Calculated properties

1. FeSi-type RuSi: r²SCAN wavenumber of the most intense infrared band 318 cm⁻¹, infrared intensity I_IR of the strongest IR-active phonon 884 km/mol, total integrated IR intensity 2502 km/mol, highest polar LO phonon frequency 466 cm⁻¹
2. orthorhombic As1 In1 Se3 (Cmc2_1, #36): r2SCAN+rVV10 and r2SCAN wavenumber of the most intense infrared band 99 cm⁻¹, infrared intensity I_IR of the strongest IR-active phonon 415 km/mol, total integrated IR intensity 1962 km/mol, highest polar LO phonon frequency 253 cm⁻¹
3. hexagonal Cl6 O1 Yb4 (P6_3mc, #186): r²SCAN wavenumber of the most intense infrared band 403 cm⁻¹, infrared intensity I_IR of the strongest IR-active phonon 543 km/mol, total integrated IR intensity 2043 km/mol, highest polar LO phonon frequency 432 cm⁻¹
4. orthorhombic As2 Cs2 Si1 (Ibam, #72): r2SCAN+rVV10 and r2SCAN wavenumber of the most intense infrared band 344 cm⁻¹, infrared intensity I_IR of the strongest IR-active phonon 794 km/mol, total integrated IR intensity 1070 km/mol, highest polar LO phonon frequency 395 cm⁻¹
5. Sr2Zn2O2SeS (P3m1): r²SCAN wavenumber of the most intense infrared band 338 cm⁻¹, infrared intensity I_IR of the strongest IR-active phonon 995 km/mol, total integrated IR intensity 3447 km/mol, highest polar LO phonon frequency 611 cm⁻¹
6. double perovskite Y2NiMnO6: r2SCAN+U and HSE06 wavenumber of the most intense infrared band 460 cm⁻¹, infrared intensity I_IR of the strongest IR-active phonon 1168 km/mol, total integrated IR intensity 8807 km/mol, highest polar LO phonon frequency 697 cm⁻¹
7. triclinic Fe1 Mg1 O8 P2 Sr1 (P-1, #2): r2SCAN+U and HSE06 wavenumber of the most intense infrared band 1062 cm⁻¹, infrared intensity I_IR of the strongest IR-active phonon 907 km/mol, total integrated IR intensity 8131 km/mol, highest polar LO phonon frequency 1170 cm⁻¹
8. orthorhombic K2 Ni1 P2 (Cmcm, #63): r²SCAN wavenumber of the most intense infrared band 475 cm⁻¹, infrared intensity I_IR of the strongest IR-active phonon 121 km/mol, total integrated IR intensity 606 km/mol, highest polar LO phonon frequency 485 cm⁻¹
9. stannite CuZn2InS4 (I-42m): r²SCAN wavenumber of the most intense infrared band 262 cm⁻¹, infrared intensity I_IR of the strongest IR-active phonon 1005 km/mol, total integrated IR intensity 2006 km/mol, highest polar LO phonon frequency 352 cm⁻¹
10. triclinic As2 Ba3 O6 (P-1, #2): r²SCAN wavenumber of the most intense infrared band 641 cm⁻¹, infrared intensity I_IR of the strongest IR-active phonon 775 km/mol, total integrated IR intensity 6376 km/mol, highest polar LO phonon frequency 752 cm⁻¹
11. Ba3Si4P6 (P21/m): r²SCAN wavenumber of the most intense infrared band 452 cm⁻¹, infrared intensity I_IR of the strongest IR-active phonon 855 km/mol, total integrated IR intensity 5680 km/mol, highest polar LO phonon frequency 502 cm⁻¹
12. alpha-Hg2MoO4 (C2/c): r2SCAN+rVV10 and r2SCAN wavenumber of the most intense infrared band 583 cm⁻¹, infrared intensity I_IR of the strongest IR-active phonon 3814 km/mol, total integrated IR intensity 8426 km/mol, highest polar LO phonon frequency 900 cm⁻¹
13. Ag3InGa2Se6 (I-4): r2SCAN+rVV10 and r2SCAN wavenumber of the most intense infrared band 242 cm⁻¹, infrared intensity I_IR of the strongest IR-active phonon 501 km/mol, total integrated IR intensity 1909 km/mol, highest polar LO phonon frequency 260 cm⁻¹
14. 6H-ZnSe (P6_3mc, #186): r²SCAN wavenumber of the most intense infrared band 205 cm⁻¹, infrared intensity I_IR of the strongest IR-active phonon 215 km/mol, total integrated IR intensity 342 km/mol, highest polar LO phonon frequency 249 cm⁻¹ [experiment: ZnSe (zincblende, F-43m): zone-centre LO phonon = 250 cm⁻¹ (298 K)]
15. hexagonal Mo2 Te6 W1 (P-6m2, #187): r2SCAN+rVV10 and r2SCAN wavenumber of the most intense infrared band 238 cm⁻¹, infrared intensity I_IR of the strongest IR-active phonon 545 km/mol, total integrated IR intensity 702 km/mol, highest polar LO phonon frequency 293 cm⁻¹
16. monoclinic Cl1 O3 Rb1 U1 (P2_1/m, #11): r²SCAN wavenumber of the most intense infrared band 374 cm⁻¹, infrared intensity I_IR of the strongest IR-active phonon 1269 km/mol, total integrated IR intensity 3522 km/mol, highest polar LO phonon frequency 910 cm⁻¹
17. Zn2NF (I-42d): r²SCAN wavenumber of the most intense infrared band 694 cm⁻¹, infrared intensity I_IR of the strongest IR-active phonon 356 km/mol, total integrated IR intensity 1588 km/mol, highest polar LO phonon frequency 750 cm⁻¹
18. BaCeO3 (Pnma): r²SCAN wavenumber of the most intense infrared band 363 cm⁻¹, infrared intensity I_IR of the strongest IR-active phonon 1111 km/mol, total integrated IR intensity 6118 km/mol, highest polar LO phonon frequency 589 cm⁻¹
19. monoclinic C12H6KN4O2S (P2_1/m, #11): r2SCAN+rVV10 and HSE06 wavenumber of the most intense infrared band 1124 cm⁻¹, infrared intensity I_IR of the strongest IR-active phonon 1380 km/mol, total integrated IR intensity 4451 km/mol, highest polar LO phonon frequency 3204 cm⁻¹
20. triclinic B1 Be1 Li1 O3 (P-1, #2): r²SCAN wavenumber of the most intense infrared band 1334 cm⁻¹, infrared intensity I_IR of the strongest IR-active phonon 1092 km/mol, total integrated IR intensity 4724 km/mol, highest polar LO phonon frequency 1509 cm⁻¹
21. monoclinic Ge3 Ni2 O8 (C2/m, #12): r2SCAN+U and HSE06 wavenumber of the most intense infrared band 449 cm⁻¹, infrared intensity I_IR of the strongest IR-active phonon 2441 km/mol, total integrated IR intensity 8221 km/mol, highest polar LO phonon frequency 764 cm⁻¹
22. t-HfO2: r²SCAN wavenumber of the most intense infrared band 465 cm⁻¹, infrared intensity I_IR of the strongest IR-active phonon 1537 km/mol, total integrated IR intensity 3122 km/mol, highest polar LO phonon frequency 724 cm⁻¹
23. C7H8MnO7 (P3221): r2SCAN+rVV10 and HSE06 wavenumber of the most intense infrared band 2850 cm⁻¹, infrared intensity I_IR of the strongest IR-active phonon 6855 km/mol, total integrated IR intensity 19669 km/mol, highest polar LO phonon frequency 3806 cm⁻¹
24. rhombohedral Ba1 Co2 O8 P2 (R-3, #148): r2SCAN+U and HSE06 wavenumber of the most intense infrared band 923 cm⁻¹, infrared intensity I_IR of the strongest IR-active phonon 3990 km/mol, total integrated IR intensity 8488 km/mol, highest polar LO phonon frequency 1168 cm⁻¹